{"compound": "zinc diarsenide", "space_group": "P-3m1", "method": "hybrid DFT (HSE06)", "theoretical band gap [eV]": 0.00, "measured": "ZnAs2 (P21/c): band gap = 0.9 eV (298 K)"}
{"compound": "CaAg2O4", "space_group": "I41/a", "method": "DD-r2SCANH with spin-orbit coupling", "theoretical band gap [eV]": 2.42}
{"compound": "Ca2In", "space_group": "Pnma", "method": "DFT-PBEsol", "theoretical band gap [eV]": 0.00}
{"compound": "Er2CoSn6", "space_group": "Cmmm", "method": "r2SCAN+rVV10", "remark": "4f levels left out", "theoretical band gap [eV]": 0.00}
{"compound": "In2TeS4", "space_group": "I4/m", "method": "G0W0 with spin-orbit coupling", "theoretical band gap [eV]": 2.71}
{"compound": "Dy2InTe", "space_group": "P63/mmc", "method": "hybrid DFT (HSE06)", "remark": "4f levels left out", "theoretical band gap [eV]": 0.00}
{"compound": "C2O2N2Br2", "space_group": "P21/c", "method": "hybrid DFT (HSE06)", "theoretical band gap [eV]": 3.56}
{"compound": "Ba2Ag2HfSe5", "space_group": "C2/m", "method": "an optimally tuned hybrid with spin-orbit coupling", "theoretical band gap [eV]": 1.24}
{"compound": "AgCd8In15Br32", "space_group": "Cm", "method": "HSEsol", "theoretical band gap [eV]": 2.53}
{"compound": "MgZr4N5", "space_group": "I4/m", "method": "DFT-PBEsol", "theoretical band gap [eV]": 0.00}
{"compound": "Zr8O2N3", "space_group": "C2/m", "method": "hybrid DFT (HSE06)", "theoretical band gap [eV]": 0.00}
{"compound": "Ca2(Se2O5)(SeO3)", "space_group": "P-1", "method": "hybrid DFT (HSE06)", "theoretical band gap [eV]": 4.92}